DFT results

ordered Hf0.5Zr0.5O2 (Pc, No. 7), Si-vacancy pair (SiHf–VO), at an O site coordinated by 2 Hf and 1 Zr (mean distance 2.11 Å), magnetic moment 1 μB in charge state -1 and 0 μB in charge state -2 / DD-r2SCAN (remark: it has rearranged away from the named sites; a lower electronic state was found; such barriers missed their lab check, and real ones can be far lower) / classical capture barrier from the configuration-coordinate curves (electron capture at charge -1) 0.01 eV / Marcus capture barrier (electron capture at charge -1) 0.00 eV
4H-silicon carbide, As-H pair (As_{Si}–H_{i}), quasi-cubic (k) Si site, total magnetic moment 1 μB for q = +1 and 0 μB for q = 0, metastable configuration for q = +1 / HSE06 hybrid DFT (remark: one charge is never the lowest (negative U); such barriers missed their lab check, and real ones can be far lower) / classical capture barrier from the configuration-coordinate curves (electron capture at charge +1) 1.60 eV / Marcus capture barrier (electron capture at charge +1) 1.59 eV / classical capture barrier from the configuration-coordinate curves (hole capture at charge 0) 0.01 eV / Marcus capture barrier (hole capture at charge 0) 0.00 eV
IGZO (InGaZnO4) (P2/m, No. 10), W-O pair (W_{In}–O_{i}), ordered cation arrangement, at the In site with 6 O nearest neighbours, mean distance 2.19 Å, net magnetization 0 μB in charge state +1 and 1 μB in charge state 0, metastable structure in charge state +1 / HSE06 hybrid DFT (remark: such barriers missed their lab check, and real ones can be far lower) / classical capture barrier from the configuration-coordinate curves (electron capture at charge +1) 0.13 eV / Marcus capture barrier (electron capture at charge +1) 0.13 eV / classical capture barrier from the configuration-coordinate curves (hole capture at charge 0) 0.92 eV / Marcus capture barrier (hole capture at charge 0) 0.78 eV
bixbyite indium oxide (Ia-3, No. 206), Sn-vacancy pair (SnIn–VIn), In sites: CN = 6 to O, d_avg = 2.18 Å, and CN = 6 to O, d_avg = 2.19 Å, M = 2 μB (q = +2), 1 μB (q = +1) / HISS (remark: the host also self-traps holes; such barriers missed their lab check, and real ones can be far lower) / classical capture barrier from the configuration-coordinate curves (hole capture at charge +1) 0.00 eV / Marcus capture barrier (hole capture at charge +1) 0.00 eV
hexagonal lanthanum oxide (P-3m1, No. 164), substitutional C impurity at the La site (CLa), net magnetization 1 μB (q = +2), 0 μB (q = +1) / DD-r2SCAN (remark: the same atoms are lower as another defect; such barriers missed their lab check, and real ones can be far lower) / classical capture barrier from the configuration-coordinate curves (electron capture at charge +2) 1.46 eV
α-quartz SiO2 (P3221), interstitial F, net spin 1 μB at charge 0 and 0 μB at charge -1 / DD-r2SCAN (remark: from an extrapolated curve; such barriers missed their lab check, and real ones can be far lower) / classical capture barrier from the configuration-coordinate curves (hole capture at charge -1) 1.36 eV
aluminum nitride (AlN), substitutional Cr impurity at the Al site (CrAl), net magnetization 1 μB (q = +2), 2 μB (q = +1) / HSE06 hybrid DFT (remark: such barriers missed their lab check, and real ones can be far lower) / classical capture barrier from the configuration-coordinate curves (hole capture at charge +1) 0.12 eV / Marcus capture barrier (hole capture at charge +1) 0.12 eV
wurtzite GaN (P63mc), As on N's site next to F on N's site, net spin 0 μB at charge +2 and 1 μB at charge +1, in a metastable form at charge +2 / r2SCAN meta-GGA (remark: one charge is never the lowest (negative U); from an extrapolated curve; such barriers missed their lab check, and real ones can be far lower) / classical capture barrier from the configuration-coordinate curves (electron capture at charge +2) 0.10 eV / Marcus capture barrier (electron capture at charge +2) 0.10 eV / Marcus capture barrier (hole capture at charge +1) 0.07 eV
carbon (C) (Fd-3m, No. 227), B interstitial (B_{i}), total magnetic moment 0 μB for q = +1 and 1 μB for q = 0, metastable configuration at q = +1 / HISS (remark: such barriers missed their lab check, and real ones can be far lower) / classical capture barrier from the configuration-coordinate curves (hole capture at charge 0) 1.42 eV / Marcus capture barrier (hole capture at charge 0) 2.29 eV
β-silicon nitride, Hf-vacancy pair (HfSi–VN), 3-fold Si-coordinated N site, mean distance 1.73 Å, total magnetic moment 0 μB for q = +1 and 1 μB for q = 0 / DD-r2SCAN (remark: such barriers missed their lab check, and real ones can be far lower) / classical capture barrier from the configuration-coordinate curves (hole capture at charge 0) 1.08 eV / Marcus capture barrier (hole capture at charge 0) 0.82 eV
HfSiO4 (I41/amd), Fe on Hf's site, net spin 7 μB at charge +1 and 6 μB at charge 0, in a metastable form at charge 0 / HSE06 hybrid DFT (remark: the carrier changes its orbital on the way; from an extrapolated curve; such barriers missed their lab check, and real ones can be far lower) / classical capture barrier from the configuration-coordinate curves (hole capture at charge 0) 0.15 eV / Marcus capture barrier (hole capture at charge 0) 0.14 eV
gallium arsenide (GaAs), Mo interstitial (Mo_{i}), net magnetization 1 μB (q = +1), 0 μB (q = 0) / HISS (remark: such barriers missed their lab check, and real ones can be far lower) / classical capture barrier from the configuration-coordinate curves (electron capture at charge +1) 0.49 eV / Marcus capture barrier (electron capture at charge +1) 0.26 eV / Marcus capture barrier (hole capture at charge 0) 1.20 eV
rutile titanium dioxide (P42/mnm, No. 136), substitutional Cu impurity at the Ti site (CuTi), total magnetic moment 5 μB for q = +2 and 4 μB for q = +1, metastable configuration at q = +1 / HISS (remark: the same atoms are lower as another defect; depends on the cell's size; the host also self-traps holes; from an extrapolated curve; such barriers missed their lab check, and real ones can be far lower) / classical capture barrier from the configuration-coordinate curves (hole capture at charge +1) 0.05 eV / Marcus capture barrier (hole capture at charge +1) 0.04 eV
α-alumina (R-3c, No. 167), C-vacancy pair (CO–VO), total magnetic moment 1 μB for q = -1 and 0 μB for q = -2, metastable configuration at q = -1 / r2SCAN meta-GGA (remark: such barriers missed their lab check, and real ones can be far lower) / classical capture barrier from the configuration-coordinate curves (electron capture at charge -1) 0.53 eV / Marcus capture barrier (electron capture at charge -1) 0.56 eV / Marcus capture barrier (hole capture at charge -2) 1.50 eV
indium phosphide (InP), substitutional Cr impurity at the In site (CrIn), net magnetization 3 μB (q = 0), 4 μB (q = -1) / HSE06 hybrid DFT (remark: from an extrapolated curve; such barriers missed their lab check, and real ones can be far lower) / classical capture barrier from the configuration-coordinate curves (electron capture at charge 0) 0.18 eV / classical capture barrier from the configuration-coordinate curves (hole capture at charge -1) 0.47 eV
hafnium oxide (HfO2) (Pca21, No. 29), substitutional Si impurity at the Hf site (SiHf), net magnetization 1 μB (q = +1), 0 μB (q = 0) / HSE06 hybrid DFT (remark: such barriers missed their lab check, and real ones can be far lower) / classical capture barrier from the configuration-coordinate curves (electron capture at charge +1) 2.41 eV